(010) orthorhombic Np-Pt compound NpPt surface (#63), 5.1 Å thick by DFT (PBEsol) -> work function 3.08 eV
(100) tetragonal Mg2SnSiP4 surface (#82), 11.6 Å thick by hybrid DFT (HSE06) -> surface energy 1.00 J/m²
monoclinic ReI3 (rhenium triiodide) (#11), S_I defect (site 3 of 6), 1 out of 18 by r2SCAN+rVV10 -> computed widest gap near the Fermi level 0.599 eV, computed gap between filled and empty levels 0.000 eV
monoclinic Ru-Ni compound Ru5Ni3 (#12) by DFT (r2SCAN) -> energy of formation 0.18 eV per atom